| Formula | Case | Theory | Remark | ⁷¹Ga quadrupole coupling constant (C_Q) [MHz] |
|---|---|---|---|---|
| InGaZnO4 quenched into the amorphous state at 270 K ps⁻¹ | Ga atom (bonded to 5 O; 3.86 Å from the defect) at an O vacancy (charge 0; the missing O was bonded to 2 In and 2 Zn; nearest metals Zn at 1.7 Å, In at 1.9 Å, In at 2.1 Å, Zn at 2.6 Å and Zn at 3.2 Å) | LAK on r2SCAN geometries | such values missed their lab check; a learned potential made the glass | -8.2 |